Calculated properties

Task: estimate the RPBE result for gallium diffusion along the (112̄1)[11̄00] symmetric tilt grain boundary in hexagonal close-packed ruthenium (remark: the same calculation in r2SCAN missed its lab check).
Answer: energy barrier for migration along [11̄00] of the pair formed by Ga on a Ru site and a Ru vacancy 1.34 eV and energy barrier for migration along [112̄6̄] of the pair formed by Ga on a Ru site and a Ru vacancy 1.37 eV

Q: What does HISS give for Na on Al's site in α-Al2O3 [R-3c] (net spin 2 μB at charge 0 and 1 μB at charge -1) (remark: the carrier changes its orbital on the way; such barriers missed their lab check, and real ones can be far lower)?
A: The Marcus barrier for hole capture in charge state -1 is 0.00 eV.

Task: estimate the DFT (r2SCAN) result for P migration by the interstitial mechanism in TiSi [Pnma] (at the highest saddle for diffusion along [010], P next to 2 Ti and 2 Si).
Answer: Bader charge on P -1.54 e and QTAIM atomic basin volume of P 18.0 Å3

Q: What does LAK on r2SCAN geometries give for an O atom (bonded to 3 Ga at 1.87 to 2.27 Å) in a-In-Ga-O (cation ratio In:Ga = 1:5) (defect-free, quenched sample 7) (remark: such values missed their lab check; a learned potential made the glass)?
A: The oxygen-17 quadrupolar coupling C_Q is 5.54 MHz.

Task: estimate the r2SCAN on HSE06 geometries result for substitutional Ag on the Ti site in tetragonal strontium titanate [I4/mcm, no. 140] (charge -2, spin 1/2, about Ci symmetry, nucleus: O with 2 Ti at 1.88 to 2.01 Å and 2 Sr at 2.57 to 2.65 Å, 5.9 Å from the atom with the most spin, mean of 2 alike) (remark: some of the distortion may be the host's own).
Answer: nuclear quadrupole coupling constant of ¹⁷O -0.68 MHz and Voronoi spin population of the atom 0.005 electrons

Task: estimate the harmonic transition-state theory on optB88-vdW//rev-vdW-DF2 result for O transfer from adsorbed O₃ to the surface, leaving adsorbed O₂, on Rh(211) already bearing 1.7 MeCp ligands per square nanometer (1.78 nm² cell) (remark: the same calculation in rev-vdW-DF2 missed its lab check on clean surfaces' barriers; the layer has a lower arrangement that the search missed; no saddle was found on the path).
Answer: log10 of the reactive sticking probability at 300 °C, assuming no blocking by the layer 0.0

Q: What does rev-vdW-DF2 give for the band of the C-H stretch of CH bonded to two C and Hf (8 modes per cell) at the reacting site after the step Si-H* + Hf(MeCp)2Me(OMe) → Si-Hf(MeCp)2(OMe)* + CH4 on H-terminated Si(100)-(2×1) (one H per dimer atom) (1.2 nm² cell) (remark: the product may have lower forms)?
A: The mean bond length ⟨r⟩ of the stretching bonds is 1.090 Å.

Q: What does harmonic transition-state theory on RPBE//rev-vdW-DF2 give for the reaction Ru(acac)2(CO)2* → Ru(acac)(CO)2* + acac* on Al-terminated RuAl(100) precovered with 11.2 H per nm² (1.61 nm² cell, acac: acetylacetonate) (remark: any barrier to entering the layer is left out; the saddle is mainly another motion than the bond's breaking; may be too fast, as any rise to the separated fragments isn't counted)?
A: The log10 of the reactive sticking probability at 300 °C, assuming no blocking by the layer is 0.0.

Task: estimate the DFT (PBEsol) result for the band of the O-H stretch of OH bonded to Hf (the highest in wavenumber of 3 such; one mode per cell) at the reacting site before the step Hf-O-H* + AlMe3 → Hf-O-AlMe2* + CH4 (earlier: HfCl4 binds at O-H and loses Cl as HCl, then H2O replaces the grafted group's Cl with OH, releasing HCl (three times)) on hydroxylated α-cristobalite SiO₂(101) (single silanols, 4.9 OH/nm²) (1.6 nm² cell).
Answer: mean bond length ⟨r⟩ of the stretching bonds 0.964 Å

Task: estimate the PBE0-D3(BJ)/SMD//B3LYP-D4 result for the aqueous-phase hydrolysis of the Y-O linkage by H₃O⁺ in the Y(OH)₂(H₂O)-OY(OH)₂(H₂O) cluster representing Y₂O₃ (3 further explicit waters, etchant at 1 mol/L, hydrolysis) (remark: this method missed its lab check; includes the metal's uptake of water; the metal may hold too few waters; forms with a further bridge, which can be much lower, were left out).
Answer: transition-state Gibbs energy with respect to the separated reactants (Y–O scission, 25 °C) -75.3 kJ mol⁻¹ and ΔG of the product complex vs. separated reactants (25 °C) -89.9 kJ mol⁻¹

Q: What does ωB97M-V//r2SCAN+rVV10 give for a neutral Ga atom on Al's site in bare AlAs(110) surface (1.36 nm² cell) (remark: r2SCAN+rVV10 missed its lab check)?
A: The energy change on moving the atom from the sixth layer to the top layer is -0.22 eV, the 6th-to-2nd-layer segregation energy, negative when segregation is favoured is 0.03 eV, the subsurface segregation energy from layer 6 to layer 3, negative if favored is -0.01 eV and the segregation energy from the sixth to the fourth atomic layer, negative if favourable is 0.00 eV.

Q: What does rev-vdW-DF2 give for the band of the C-C stretch of CH bonded to two C and Mo (mixed with the bend of CH bonded to two C and Mo; bend of CH bonded to two C and two Mo; the 2nd highest in wavenumber of 3 such; 2 modes per cell) at the reacting site after the step aniline → NHPh* + H* (aniline dissociates at a bond to H) on bare Mo(110) (1.1 nm² cell) (remark: not checked against measurements; the product may have lower forms)?
A: The IR intensity per cell with the field normal to the surface is 0.0 km/mol.